Simulation summary

r2SCAN on r2SCAN+rVV10 geometries predicts that a surface Ga atom (bonded to 2 O, and to 2 F of the adsorbate; 0.2 Å below the adsorbate-free surface's top heavy atom) beside reacted NF3 (split into NO (with O from the slab, with no bond to the surface) and 3 × F (on Ga)) on bare (010)-oriented β-Ga<sub>2</sub>O<sub>3</sub> surface (adsorbed at an areal density of 0.73/nm²) (remark: the surface is metastable, as it has a lower form; other products may be lower) has a Bader atomic charge q(Ga) in the electronic ground state of 1.98 e and a QTAIM charge of Ga in the presence of the core hole, including the hole's charge of 2.36 e.